Computed values

a single Pt adatom on Ni(100) / transition-state theory on RPBE (remark: the same calculation in r2SCAN+rVV10 missed its lab check on barriers; the prefactor is assumed, and may be tenfold off) / per-path rate constant for adatom exchange with a surface atom at 25 °C 2.4e-06 s⁻¹ / per-path rate constant for adatom exchange with a surface atom at 100 °C 0.0098 s⁻¹ / per-path rate constant for adatom exchange with a surface atom at 250 °C 130 s⁻¹ / per-path rate constant for adatom exchange with a surface atom at 400 °C 25000 s⁻¹
single Au atom adsorbed on Nb(100) / transition-state theory on r2SCAN+rVV10 (remark: this method missed its lab check on barriers; the prefactor is assumed, and may be tenfold off) / per-path rate constant for adatom exchange with a surface atom at 25 °C 1.8e-08 s⁻¹ / per-path rate constant for adatom exchange with a surface atom at 100 °C 0.00018 s⁻¹ / per-path rate constant for adatom exchange with a surface atom at 250 °C 6.5 s⁻¹ / per-path rate constant for adatom exchange with a surface atom at 400 °C 2200 s⁻¹
lone Al adatom on 3% biaxially compressed Au(111) / transition-state theory on RPBE with r2SCAN+rVV10's prefactor (remark: not checked against measurements; the prefactor is assumed, and may be tenfold off; only a scale, as the barrier is under 3 kT) / per-path rate constant for adatom exchange with a surface atom at 250 °C 2.2e+11 s⁻¹ / per-path rate constant for adatom exchange with a surface atom at 400 °C 4.1e+11 s⁻¹
single Ga atom adsorbed on Pt(100) / transition-state theory on RPBE with r2SCAN+rVV10's prefactor (remark: the same calculation in r2SCAN+rVV10 missed its lab check on barriers; the prefactor is assumed, and may be tenfold off) / per-path rate constant for adatom exchange with a surface atom at 25 °C 59000 s⁻¹ / per-path rate constant for adatom exchange with a surface atom at 100 °C 2.4e+06 s⁻¹ / per-path rate constant for adatom exchange with a surface atom at 250 °C 1.7e+08 s⁻¹ / per-path rate constant for adatom exchange with a surface atom at 400 °C 1.7e+09 s⁻¹
isolated silver adatom on the (111) surface of aluminum subjected to 1.5% tensile biaxial strain / transition-state theory on r2SCAN+rVV10 (remark: not checked against measurements; the prefactor is assumed, and may be tenfold off) / per-path rate constant for adatom exchange with a surface atom at 25 °C 4.8 s⁻¹ / per-path rate constant for adatom exchange with a surface atom at 100 °C 970 s⁻¹ / per-path rate constant for adatom exchange with a surface atom at 250 °C 410000 s⁻¹ / per-path rate constant for adatom exchange with a surface atom at 400 °C 1.2e+07 s⁻¹